First-principles data

| Compound | Case | Theory | Al–F distance (bond formed in the reaction) [Å] | Al-F MBO (bond formed on reaction) |
|---|---|---|---|---|
| product complex of the vapor-phase ligand redistribution WH3(O)F + AlH3 → WH4(O) + AlH2F | multiplicity: singlet | ωB97X-D3(BJ) | 1.65 | 1.10 |